rutile GeO₂ in P4₂/mnm, tetragonal, uniaxial strain ∥ [001]: +2% | DFT (PBEsol) | mean transverse strain: -0.704 %
intermetallic KIrIn in F4̄3m, cubic | SevenNet-0 (machine-learned potential) | lowest optical phonon at the zone centre (negative if imaginary): 99.59 cm⁻¹
YAg3C in Pm-3m, on the lattice of ScAg3C | DFT-LDA | density of states within about 0.2 eV of the Fermi level: 0.699 states/eV per atom
lead titanium tin oxide (PbTi₂SnO₆) in P4/mmm, tetragonal | r2SCAN meta-GGA (remark: doubtful) | mean electron effective mass: 0.71 m_e
2H-WSe₂ in P6₃/mmc, hexagonal | r²SCAN+rVV10 | lowest optical phonon at the zone centre (negative if imaginary): 19.92 cm⁻¹
B2 LiMg, at p = 1.5 GPa | r2SCAN meta-GGA (remark: without LO-TO splitting) | highest zone-center phonon frequency: 353 cm-1
Co2NiAl in C2/m | PET-OMat-S (machine-learned potential) (remark: without LO-TO splitting) | highest zone-center phonon frequency: 343 cm-1
ZrPbSi₂O₈ in Pmmm, orthorhombic | DFT (PBE) | formation energy: -2.0 eV/atom
Cs₂Sr₈Si₃S₅ in Fmm2, orthorhombic | TPSS (remark: doubtful) | density of states within about 0.4 eV of the Fermi level: 0.454 states/eV per atom
alpha-B, -2.4% equibiaxial strain in (101̄0) | DFT (PBEsol) | hole mass (harmonic mean over directions): 0.272 m_e | energy relative to the unstrained cell: 15.59 meV/atom | mean in-plane stress, positive in tension: -15.09 GPa; vs experimental value: unstrained B (β-rhombohedral, R-3m): hole mass = 1.8 m_e
La2NP in R-3m | PET-OMAD-S (machine-learned potential) | elastic constant C44: 47.04 GPa
Hf5NbC6 in C2/m | DFT (PBE) | volume: 12 Å³/atom
intermetallic Fe₃Ga in Pm3̄m, cubic, at the lattice parameters of Fe₃Si | DFT (PBEsol) | net magnetic moment: 1.6 μB/atom
cesium gallium rhenium oxide (CsGaRe₂O₆) in P4/mmm, tetragonal | DFT (PBEsol) (remark: doubtful: the run may have ended in a false, metastable or unconverged electronic or spin state) | net magnetic moment: 0.0 μB/atom
barium tantalum ruthenium oxide (Ba₂TaRuO₆) in P4/mmm, tetragonal, uniaxial strain ∥ [100]: -2% | r2SCAN meta-GGA | lattice constant c: 8.139 Å | density: 8.139 g/cm³ | mean distance to the nearest neighbour: 2.143 Å | shortest distance from Ta to its first shell of neighbours: 1.963 Å | longest distance from Ta to its first shell of neighbours: 2.051 Å | mean transverse strain: 0.557 %
WReO6, sheet | DFT (PBE) (remark: doubtful) | density of states within about 0.2 eV of the Fermi level: 0.250 states/eV per atom
intermetallic Au₂Cu₂In₃Sn in Pmm2, orthorhombic | PET-OMat-S (machine-learned potential) | volume: 20 Å³/atom
barium zirconium telluride (Ba₂ZrTe₄) in I4/mmm, tetragonal | WC (remark: without LO-TO splitting) | highest zone-center phonon frequency: 221 cm-1
strontium europium silicide (Sr₃EuSi₈) in R32, rhombohedral | SevenNet-0 (machine-learned potential) | formation energy: -0.4 eV/atom
hafnium zirconium nitride (HfZrN₂) in P4/mmm, tetragonal, uniaxial strain ∥ [100]: -2% | rev-vdW-DF2 (remark: without LO-TO splitting) | highest zone-center phonon frequency: 543 cm-1
AlB₃N₄ in P4̄3m, cubic, uniaxial strain ∥ [111]: +1.5% | PBEsol+D3(BJ) | calculated smallest direct gap: 3.361 eV
cadmium bismuth telluride (CdBi₄Te₇) in P3̄m1, trigonal, at p = 4 GPa | rev-vdW-DF2 | lattice constant a: 4.314 Å | lattice constant c: 22.96 Å | density: 8.262 g/cm³ | mean distance to the nearest neighbour: 3.036 Å | mean distance from the Cd site to its 6 nearest neighbours: 2.975 Å
Ni2Co21B6 in Fm-3m | DFT (PBE) | net magnetic moment: 0.9 μB/atom
intermetallic SrPdGa₃ in Cmcm, orthorhombic | r2SCAN meta-GGA | density of states within about 0.2 eV of the Fermi level: 0.279 states/eV per atom
NaBaZrBiO₆ in P4/nmm, tetragonal, uniaxial strain ∥ [110]: -1.5% | r2SCAN meta-GGA | mean transverse strain: 0.295 %
yttrium gallium indium nitride (YGa₂InN₄) in I4̄m2, tetragonal | MACE-MPA-0 (machine-learned potential) | formation energy: -0.3 eV/atom
hafnium zirconium niobium nitride (HfZrNbN₃) in P3m1, trigonal, uniaxial strain ∥ [0001]: +1.5% | DFT (PBE) (remark: doubtful) | energy relative to the unstrained cell: 2.261 meV/atom
intermetallic LaMn₄Zn₈ in I4/mmm, tetragonal | DFT (PBE) | net magnetic moment: 0.8 μB/atom
B2 SiRu, +0.8% equibiaxial strain in (001) | DFT (PBEsol) | lowest optical phonon at the zone centre (negative if imaginary): 227.8 cm⁻¹
sulvanite-type Cu₃TaSe₄, +2.4% axial strain along [111] at fixed cross-section | r²SCAN+D3(BJ) (remark: without LO-TO splitting) | highest zone-center phonon frequency: 280 cm-1
NaCl-type ScP | DFT (PBE) | density of states within about 0.2 eV of the Fermi level: 0.128 states/eV per atom | shear modulus (Hill average): 63.78 GPa | Young's modulus (Hill average): 157.1 GPa | elastic constant C11: 219.5 GPa | elastic constant C12: 36.76 GPa | elastic constant C44: 49.96 GPa
open-framework Si (Si24) in Cmcm, orthorhombic | GFN1-xTB (tight binding) | longitudinal speed of sound in a polycrystal: 7.688 km/s | transverse speed of sound in a polycrystal: 4.119 km/s | elastic Debye temperature: 476.6 K; vs experimental value: Si (Fd-3m): transverse speed of sound = 5.41 km/s; Si (cubic, Fd-3m): longitudinal speed of sound = 9 km/s; Si (diamond, Fd-3m): Debye temperature = 640 K (300 K)